{"formula": "NbRh₃ deposited on 3C-SiC(110)", "xc": "DFT (r2SCAN)", "interface energy [J m⁻²]": 1.74}
{"formula": "I-42d MgGeAs2(001) on R-3 Ba2BiSbO6(01-12)", "xc": "r2SCAN+rVV10", "shortest interfacial contact distance [Å]": 1.88}
{"formula": "Aea2 Si₂CN₄(100)/F4̄3m NbRuSb(110) heterointerface", "xc": "r2SCAN+rVV10 with HSE06 band edges", "valence band step from NbRuSb to Si₂CN₄ [eV]": -2.42, "conduction band step from NbRuSb to Si₂CN₄ [eV]": 2.35}
{"formula": "ErSi deposited on InAlAs₂(110)", "xc": "r2SCAN with HSE06 band edges", "remark": "this method failed a lab check: a barrier's change between two contacts on one III–V crystal; this method failed a lab check: a barrier's change between two nitrides or other such compounds on Si or Ge; 4f levels left out", "φBn [eV]": 0.34, "φBp [eV]": 1.02}
{"formula": "P6₃/mcm Zr₅Si₃(101̄0)/Fd3̄m La₂Hf₂O₇(110) stack", "xc": "r2SCAN+rVV10 with HSE06 band edges", "remark": "this method failed a lab check: a barrier's change between two metals on one substrate", "φBn [eV]": 1.84, "φBp [eV]": 4.06}
{"formula": "InₓAl₁₋ₓAs (x = 0.5)/InP heterostructure, strained to InP (110)", "xc": "HSE06 with spin–orbit coupling", "conduction band step from In₀.₅Al₀.₅As to InP [eV]": -0.218, "valence band step from InP to In₀.₅Al₀.₅As [eV]": 0.183, "computed band gap of In₀.₅Al₀.₅As [eV]": 1.420, "computed band gap of InP [eV]": 1.384}
{"formula": "Ti-terminated Ti₂SnC(0001) covered by Nb(110)", "xc": "r2SCAN+rVV10", "work of separation [J m⁻²]": 4.39, "work of adhesion (lesser of the work of separation and twice the metal surface energy) [J m⁻²]": 4.39, "equilibrium contact angle [°]": 40, "vertical distance across the interface [Å]": 2.46}
{"formula": "P212121 Ag2SiO3(010) on F-43m BP(110)", "xc": "r2SCAN+rVV10", "work of separation [J m⁻²]": 1.60, "shortest interfacial contact distance [Å]": 1.43, "interface dipole [eV]": -0.16}
{"formula": "Fm3̄m Au(100)/Fddd Sc₂S₃(001) stack", "xc": "r2SCAN+rVV10 with HSE06 band edges", "remark": "this method failed a lab check: a barrier's change between two metals on one substrate", "φBn [eV]": 0.32, "φBp [eV]": 1.61}
{"formula": "amorphous Mg0.9Ga0.1O1.05 on 4H-SiC", "xc": "dielectric-dependent PBE0", "remark": "a learned potential made the glass", "computed Eg,ins [eV]": 5.498}
{"formula": "I4/mcm Fe2B(001) on 4H SiC(11-20)", "xc": "r2SCAN+rVV10", "remark": "this method failed a lab check: work of separation", "work of separation [J m⁻²]": 3.84}
{"formula": "baddeleyite-structured HfO₂(001) covered by Ru(0001)", "xc": "r2SCAN+rVV10", "remark": "this method failed a lab check: a work of adhesion's change between two substrates", "work of separation [J m⁻²]": 1.64, "work of adhesion (lesser of the work of separation and twice the metal surface energy) [J m⁻²]": 1.64, "equilibrium contact angle [°]": 120}